Simulation summary

At the LAK level, NaLi2Zr3Rh3Sn3 (Imm2) (remark: doubtful) shows a hole mass (harmonic mean over directions) of 0.644 m_e. According to DFT-PBEsol, Al2Ga3N3O3 (Pmm2, no. 25) (remark: doubtful) has a hole mass (harmonic mean over directions) of 2.198 m_e. According to TASK, HfTeH2 (I4mm, no. 107) has a hole mass (harmonic mean over directions) of 0.370 m_e. At the DFT-r2SCAN level, HgZn3Te4 (P3m1, no. 156) shows a hole mass (harmonic mean over directions) of 0.226 m_e. At the mTASK level, BaAg2SiS4 (I222, no. 23) shows a hole mass (harmonic mean over directions) of 0.471 m_e. At the DFT (LDA) level, NaAg3TiSe4 (P-43m) shows a hole mass (harmonic mean over directions) of 0.528 m_e, a shear modulus (Hill average) of 9.72 GPa, a Young's modulus (Hill average) of 27.11 GPa, an elastic constant C11 of 65.66 GPa and an elastic constant C12 of 31.22 GPa. According to DFT (LDA), Ca3Al2GaSi2TaO14 (C2, no. 5) (remark: doubtful) has a hole mass (harmonic mean over directions) of 3.247 m_e. According to TASK, ZnTl2Se4 (P-42m, no. 111) has a hole mass (harmonic mean over directions) of 0.259 m_e.